antifluorite Cu2Se: theory against experiment

Formation energy: calculated: DFT-r2SCAN -0.03 eV/atom; PW91 0.098 eV/atom; PET-OMat-S (machine-learned potential) 0.018 eV/atom; DFT (LDA) 0.029 eV/atom | measured: -55 kJ/mol, or -0.19 eV/atom (formation enthalpy, α cubic)
Density: calculated: DFT (LDA) 7.529 g/cm³; DFT-r2SCAN 7.11 g/cm³ | measured: 6.835 g/cm³ (berzelianite, X-ray); 6.71 g/cm³ (cubic); 7.1 g/cm³ (α); 6.84 g/cm³ (cubic C1)
Lattice constant a: calculated: DFT-r2SCAN 5.779 Å; DFT (LDA) 5.665 Å | measured: 5.84 Å (fluorite type, cation positions deviate slightly from fluorite); 5.761 Å (fluorite type); 5.749 Å (C1 (fluorite or antifluorite type))